Calculations on the neutral Al vacancy (site 1 of 3) in Ti3CuAl2 in P2/m (24-atom simulation cell, with respect to the elemental phases) with DFT (LDA) (remark: doubtful: it includes the strain energy of another functional's geometry) yield a defect formation enthalpy ΔH_f of 3.08 eV. With DFT-HSE06, we obtain for the neutral Te vacancy (4-fold site) in SrScCuTe3 in P21/m (24-atom simulation cell, with respect to the elemental phases) (remark: doubtful: it includes the strain energy of another functional's geometry) a defect formation enthalpy ΔH_f of 3.07 eV. Calculations on Ti2Sn in Cmcm with HSE03 yield a near-Fermi-level density of states (DOS, window half-width ≈ 0.4 eV) of 0.855 states/eV per atom. With SevenNet-0 (machine-learned potential), we obtain for a (110)-oriented Sc5PdNi4 surface in P4/mmm (8.9 Å thick layer) a surface energy of 1.07 J m-2. Calculations on Na substituting for Ca in Ca2Mg3Ir in P63/mmc (1 in 12) with DFT-PBEsol yield a near-Fermi-level density of states (DOS, window half-width ≈ 0.4 eV) of 0.565 states/eV per atom. Calculations on La2Y2Zn3Ga in R3m with r2SCAN+SOC (remark: doubtful: it includes the strain energy of another functional's geometry) yield a ΔH_f of -0.42 eV per atom. With DFT-PBEsol, we obtain for MgAc2O4 in I4/mmm a lowest q = 0 optical phonon frequency ν_opt (minus sign if imaginary) of 61.63 cm⁻¹. With DFT-r2SCAN, we obtain for ordered Hf1.5Ti0.5Pd in P4mm a lattice parameter a of 3.235 Å and a c-axis lattice parameter of 10.58 Å. Calculations on the (100) surface of MnNi4Ge in C2/m (7.5 Å film) with DFT-r2SCAN yield a near-Fermi-level density of states (DOS, window half-width ≈ 0.2 eV) of 0.718 states/eV per atom, a spin polarization near the Fermi level of -40.87 % and a largest atomic spin magnetic moment of 3.610 Bohr magnetons. With DFT (LDA), we obtain for the neutral P vacancy (next to 1 Al and 3 In) in ordered In0.25Ga0.25Al0.5P in R3m (32 atoms/cell) (remark: doubtful) a total spin moment m_s of the cell of 0.000 Bohr magnetons and a largest atomic spin magnetic moment of 0.000 Bohr magnetons. With vdW-DF-cx, we obtain for a neutral Cu-on-Ru antisite in RuCu3Al4 in P4/mmm (32 atoms/cell) a near-Fermi-level density of states (DOS, window half-width ≈ 0.4 eV) of 0.291 states/eV per atom. With SevenNet-l3i5 (machine-learned potential), we obtain for the (001) surface of NaCrF6 in Fm-3m (12.2 Å film) a surface energy of 0.09 J m-2. With DFT (LDA), we obtain for substitutional Bi on the Ti site in Ti3Sn in Pm-3m (substituted fraction x = 1/24) a near-Fermi-level density of states (DOS, window half-width ≈ 0.4 eV) of 1.399 states/eV per atom. With DFT-r2SCAN, we obtain for substitutional Pb on the Ge site (site 3 of 3) in ordered SrSi0.25Ge0.75 in Pmm2 (substituted fraction x = 1/12) a near-Fermi-level density of states (DOS, window half-width ≈ 0.4 eV) of 0.356 states/eV per atom. With DFT-r2SCAN, we obtain for Hf2Nb2TiC5 in R-3m a ΔH_f of -0.96 eV per atom. Calculations on Nb substituting for Mo (15-fold site) in Mo3NiB3 in Cmcm (1 in 18) with DFT-r2SCAN yield a near-Fermi-level density of states (DOS, window half-width ≈ 0.4 eV) of 0.357 states/eV per atom.